Computed values

formula  space group  case  experiment  functional  remark  result
HfTa2N3  P-6, hexagonal  -  -  PW91  -  volume 12 Å³ per atom
InAlSn4C2  P-6m2  -  -  SevenNet-0 (machine-learned potential)  -  formation energy 0.7 eV per atom
Ti3HfSi4  Pmmm, orthorhombic  biaxially strained by +1% in the (010) plane  -  PET-MAD-S 1.6 (machine-learned potential)  -  volume 15 Å³ per atom
Cd2SSe  P4/mmm  -  -  PBEsol  doubtful  density of states within about 0.2 eV of the Fermi level 0.122 states/eV per atom
body-centered tetragonal Sn  I4/mmm, tetragonal  -  bulk modulus 56.65 GPa (body-centered tetragonal, high-pressure phase, extrapolated to zero pressure, diamond anvil XRD)  LDA  doubtful: the k-mesh, or the interpolation on it, may be too coarse  bulk modulus 47 GPa
GeSi2O6  C2, monoclinic  under uniaxial strain of +2.4% in the [001] direction  -  rigid-ion Morse (force field)  -  energy relative to the unstrained cell 1.753 meV/atom; uniaxial stress, positive in tension 1.700 GPa
ZnNiBa4  F-43m, cubic  -  -  PBE  -  formation energy 0.0 eV per atom
delta-WN  P-6m2  -  -  r²SCAN  -  elastic constant C13 282.9 GPa; elastic constant C33 730.7 GPa; elastic constant C44 128.1 GPa